Calculated properties

- Mo2SeTe3 [Pm]: r2SCAN+D3(BJ) DOS near EF (about ±0.4 eV) 0.297 states/eV per atom
- IrRu3 [Cmmm], at 4 GPa: vdW-DF-cx magnetic moment 0.48 μB per atom
- MoW₃ [P2/m, monoclinic], -0.75% uniaxial strain along [100]: DFT (PBEsol) (remark: doubtful) E_strained − E_unstrained 1.192 meV per atom
- In₂PI [R3m, rhombohedral], at 0.5 GPa: PBE+D3(BJ) hole eff. mass (directional harmonic avg.) 0.426 m_e
- Ga₂TeSe [P6̄m2, hexagonal]: PBE+D3(BJ) lattice parameter along the a axis 3.937 angstrom, cell length c 16.21 angstrom, density ρ 5.279 g/cm³, average nearest-neighbour interatomic distance 2.512 angstrom, distance from tellurium to the closest atom in its first coordination shell 2.638 angstrom, longest Te–neighbour distance in the first coordination sphere 2.638 angstrom
- Sn₃ScSi₄ [Pm3̄m, cubic], -1.5% biaxial strain in the (001) plane: DFT (PBEsol) volume per atom 21.3 A^3/atom
- NaBaZrBiO6 [F-43m]: DFT (PBE) calculated min. direct gap 0.931 eV
- SiGe [I4̄m2, tetragonal]: DFT (PBEsol) DOS near EF (about ±0.2 eV) 0.373 states/eV per atom, ⟨vF⟩ 12.96 10⁵ m/s